Crystal  Space group  Functional  Formation energy [eV per atom]
KNiInF6  #163  r2SCAN+U  -2.72